First-principles data

Task: estimate the DFT-r2SCAN result for a F interstitial defect in titanium disilicide (space group #70) (most stable site without zero-point energy, F next to 1 Si and 2 Ti, host Si displaced off the lattice sites, F taken from F2 gas) (remark: not checked against measurements).
Answer: heat of solution without zero-point correction -0.17 eV

Q: What does optB88-vdW//r²SCAN+rVV10 give for tris(dimethylamino)silane adsorbed on a full inhibitor layer of butanethiol (bound by BuSH → C4H9* + S* + ½ H2; 2.7 per nm²) on clean tungsten (110) surface (surface cell area 1.48 nm²) (remark: not checked against measurements)?
A: The energy of molecular adsorption, with negative values meaning bound is -1.09 eV.

Q: What does r²SCAN+rVV10 give for the etch step *GaCl + *N + HF(g) + H2O(g) → *GaCl-F + *N-H + H2O(g) (HF splitting its H-F bond over GaCl and N, with H2O as the proton's relay) on GaN(0001), with three Cl for every four top Ga atoms (site with one N atom initially bonded to four Ga atoms (1.93, 1.94, 1.95, 1.98 Å), 1.05 nm² surface cell) (remark: other bonds change too; the polar slab has an unscreened field; the saddle covers only a later part of the step)?
A: The ZPE correction to E<sub>a</sub> (from the adsorbed state) is -0.10 eV and the ZPE correction to E<sub>TS</sub> (referenced to separated reactants) is 0.07 eV.

Q: What does DFT-r2SCAN give for an In atom (bonded to 5 O; 3.19 Å from the defect) at interstitial H (charge -1; as H on metal; nearest metals In at 1.9 Å, In at 2.0 Å, In at 2.9 Å, In at 3.0 Å and In at 3.2 Å) in amorphous In<sub>2</sub>O<sub>3</sub> (a-In<sub>2</sub>O<sub>3</sub>) (remark: such values missed their lab check, which had only other elements; a learned potential made the glass; usually not the lowest form at this charge; the sign means little, as η is near 1)?
A: The quadrupole coupling constant C_Q of ¹¹⁵In is 156 MHz and the EFG asymmetry parameter η is 0.99.

Task: estimate the r²SCAN+rVV10//PBE0-D3(BJ) result for the gas-phase reaction Al(CH3CH(CH2)CH3)2(MeCp) → Al(CH3CH(CH2)CH3)2 + MeCp (remark: not checked against measurements).
Answer: reaction enthalpy Δ<sub>r</sub>H at T = 298 K 316.7 kJ mol⁻¹

Q: What does r²SCAN+rVV10 give for a C atom (in C6H6, which has no bond to the surface; bonded to H and 2 C; one of 6 alike) of reacted Mo(C6H6)2 (split into C6H6Mo (on Mo and O) and C6H6 (with no bond to the surface)) on (110) surface of molybdenum with a 2×1 superstructure of oxygen in threefold hollows at half-monolayer coverage (adsorbate coverage of 0.89 per nm²) (remark: other products may be lower)?
A: The r(C-H) is 1.09 Å, the interatomic distance between bonded C atoms is 1.39 Å and the height along the surface normal, measured from the adsorbate-free slab's topmost heavy atom is 2.3 Å.

Q: What does r²SCAN on r²SCAN+rVV10 geometries give for a surface N atom (bonded to 3 Si; 3.1 Å below the surface's top heavy atom) of amorphous Si3N4 with 4.3 F and 4.3 NH per nm² (remark: one small patch, and a learned potential made the glass; the surface is metastable, as it has a lower form)?
A: The Q<sub>Bader</sub> of N (ground state) is -2.30 e and the q<sub>Bader</sub>(N) with the core hole (hole charge included) is -1.72 e.

Q: What does r²SCAN-D4//ωB97X-D3(BJ) give for the gas-phase ion-pair formation e⁻ + LaCl3(SMe2) → LaCl2(SMe2)⁺ + Cl⁻ + e⁻ (remark: not checked against measurements)?
A: The 0 K thermochemical threshold energy is 7.00 eV.

Q: What does DFT-r2SCAN give for an O atom (bonded to 1 In and 2 Ga; 3.57 Å from the defect) at an O vacancy holding one H (charge +1; as H on metal; the missing O was bonded to 1 In and 2 Ga; nearest metals Ga at 1.5 Å, Ga at 2.0 Å, In at 2.5 Å, In at 3.2 Å and Ga at 3.6 Å) in melt-quenched amorphous InGaZnO<sub>4</sub> (quench rate 3 K/ps) (remark: not checked against measurements; a learned potential made the glass; includes a lasting rearrangement of the glass; without the cell's charged background, about 0.2 eV higher per unit of positive charge; with the core hole its sign may differ)?
A: The initial-state chemical shift of the O 1s binding energy from its mean in the defect-free film is 0.38 eV and the initial-state O 1s core-level binding energy shift relative to the same atom in the defect-free structure is 0.19 eV.

Task: estimate the one-shot HSE06 on r²SCAN+rVV10 orbitals and geometries result for an isolated slab with 6 metal-atom layers built from bulk ferroelectric Pca21 HfO<sub>2</sub> in the (100) orientation (polar axis c, 1×2 cell, bare, doped with 2 N for O and 1 O vacancy per 51 Å² cell, dopants in the middle layers) (remark: not checked against measurements; the doped film is only metastable; the k-mesh can miss a band edge).
Answer: ionization energy of the surface with the higher vacuum level 7.95 eV, IE (lower-E<sub>vac</sub> face) 7.78 eV, electron affinity referenced to the higher of the slab's two vacuum levels 3.18 eV, χ (surface with lower E<sub>vac</sub>) 3.01 eV and theoretical electronic band gap (counting any surface states) 4.77 eV

Task: estimate the r²SCAN+rVV10 result for one Ni atom on free-standing monolayer 1H-WS2 with two S vacancies, one in each face and as close as they can be (where it lands).
Answer: Ni Bader charge -0.02 e, Hirshfeld-partitioned spin magnetization on Ni 0.00 Bohr magnetons, net spin magnetization 0 Bohr magnetons and shortest Ni–W distance d<sub>min</sub> 2.47 Å

Task: estimate the DFT-r2SCAN result for Ni at the Σ11 (113)[1-10] STGB of Cu (fcc) (GB solute coverage = 1.18 atoms nm⁻²) (remark: this method missed its lab check; the solute's site lies off the boundary plane).
Answer: most negative segregation energy among the sites, from the most stable site in bulk Cu (negative = attractive) 0.02 eV

Task: estimate the CCSD(T)//PBE0-D3(BJ) result for the gas-phase reaction AsHCl2 → AsCl2 + H.
Answer: DH_298 (bond dissociation enthalpy) 275.2 kJ mol⁻¹

Task: estimate the ωB97X-D3(BJ) result for the addition MoOCl<sub>3</sub>(g) + H<sub>2</sub>(g) → MoH(OH)Cl<sub>3</sub>(g).
Answer: entropy of activation at 298 K with respect to the free reactants (doublet channel, 1 bar standard state) -128.5 J/(mol K) and zero-point energy correction to the activation enthalpy from separated reactants (doublet pathway) 11.2 kJ mol⁻¹

Task: estimate the rev-vdW-DF2 result for atomic P adsorbed on Si-terminated MnP-type RhSi(011) (axes b < a < c) (remark: this method missed its lab check).
Answer: formation energy relative to PH<sub>3</sub>(g) and H<sub>2</sub>(g) -0.87 eV

Q: What does DFT-r2SCAN give for a Zn atom (neighbours O at 1.92, 1.94, 1.98 and 2.08 Å; nearest metal Ga at 2.90 Å; 6.51 Å from the defect) at an O vacancy holding one H (charge 0; as H on metal; the missing O was bonded to 2 Ga and 1 Zn; nearest metals Zn at 1.6 Å, Ga at 1.9 Å, Ga at 2.2 Å, Zn at 3.3 Å and Zn at 3.6 Å) in non-crystalline Ga-Zn oxide of metal composition Ga:Zn = 2:1 (remark: not checked against measurements; a learned potential made the glass; the isotropic part lacks core polarization; this form is never the stable one in HSE06)?
A: The isotropic ⁶⁷Zn hyperfine coupling constant is 9.7 MHz, the principal ⁶⁷Zn hyperfine coupling constant of smallest magnitude is 8.9 MHz, the intermediate-magnitude principal value of the ⁶⁷Zn hyperfine tensor is 9.1 MHz and the principal ⁶⁷Zn HFCC (largest in magnitude) is 11.1 MHz.

Q: What does ωB97X-D3(BJ) give for gaseous HfCl2⁻ (doublet, anion of: hafnium dichloride)?
A: The Hirshfeld charge q(Hf) is -0.25 e, the partial charge per Cl atom (Hirshfeld) is -0.38 e, the net Hirshfeld spin population at the Hf site is 0.98 and the Hirshfeld spin population on each Cl atom is 0.01.

Q: What does DD-RSH-CAM give for a W interstitial defect in α-arsenic(III) telluride (space group #12) (remark: this charge state isn't settled)?
A: The d<sub>NN</sub>(W–Te) at q = +4 is 2.51 Å, the d<sub>NN</sub>(W–Te) at q = +3 is 2.50 Å, the d<sub>NN</sub>(W–As) at q = +1 is 2.55 Å and the d<sub>NN</sub>(W–As) at q = 0 is 2.55 Å.

Q: What does DFT-HSE06 give for Ru replacing Zr in baddeleyite (zirconium oxide) (M<sub>tot</sub> = 1 μ_B at q = -3, M<sub>tot</sub> = 0 μ_B at q = -4, metastable state at q = -4) (remark: one charge is never the lowest (negative U); it has rearranged away from the named sites; such energies were too low in their lab check)?
A: The vertical photoionisation energy for electron release from charge state -4 is 1.20 eV.

Q: What does RPA@PBEsol//r²SCAN+rVV10 give for CH<sub>4</sub> adsorbed on silicon (100)-(2×1) with one OH and one H on every dimer, the OH groups lined up on the same side of the row (0.85 intact molecules per nm²) (remark: not checked against measurements)?
A: The adsorption energy, negative when adsorption is favourable is -0.09 eV.

Q: What does PBE0-D3(BJ)//ωB97X-D3(BJ) give for the gas-phase dissociative ionization e⁻ + Ni(EtCp)(OH) → Ni(OH)⁺ + EtCp + 2 e⁻ (remark: not checked against measurements)?
A: The 0 K thermochemical threshold energy is 11.74 eV.

Task: estimate the LAK on r²SCAN+rVV10 geometries result for N-doped 2H-WS<sub>2</sub> (P63/mmc) with 1.56% of S sites substituted (5.7×10²⁰ cm⁻³) (layered crystal in bulk form, neutral dopant superlattice, r2SCAN+rVV10 cell parameters of the undoped host, SOC excluded) (remark: the same calculation in HSE06 missed its lab check).
Answer: theoretical energy gap change due to doping, between the band edges of host character -0.092 eV

Task: estimate the HSE06 on r²SCAN geometries result for an O atom (bonded to 2 Ga and 1 Zn; 3.27 Å from the defect) at an O vacancy holding one H (charge +1; as H on metal; the missing O was bonded to 3 Ga; nearest metals Ga at 1.7 Å, Ga at 1.8 Å, Ga at 2.2 Å, Ga at 3.5 Å and Ga at 3.5 Å) in non-crystalline Ga-Zn oxide of metal composition Ga:Zn = 5:1 (remark: such values missed their lab check; a learned potential made the glass).
Answer: ¹⁷O C_Q 4.36 MHz

Task: estimate the rev-vdW-DF2 result for bilayer WSSe with the Se–Se interface (S–W–Se/Se–W–S) and AbA BcB stacking (site letters run upward through the stack, cations lowercase and anions uppercase) (remark: not checked against measurements).
Answer: valence band edge E<sub>v</sub> relative to the vacuum above the top surface -5.909 eV and CBM energy referenced to the top-surface vacuum level -4.475 eV